First-principles data

## beta-Mn2V2O7 in C2/m, #12, +1.2% strain applied along the [010] axis
vdW-DF results
net spin moment: 0.91 Bohr magnetons per atom

## AlY6Li in P-6m2, #187
DFT (PBE) results
crystallographic density Dx: 4.153 g/cm^3
mean NN distance: 3.326 Å
a-axis lattice constant: 6.962 Å
cell length c: 5.405 Å
⟨dNN⟩ (Al site, 12-fold coordination): 3.400 Å